1. NiAs-type niobium(II) sulfide: GGA-PBEsol (remark: the lattice has imaginary phonons at 295 K in one or more functionals) lattice parameter along the a axis 3.255 angstrom, lattice constant c 6.598 angstrom [measured: a = 3.32, c = 6.46 Å (NiAs type, with excess S, X-ray powder diffraction)]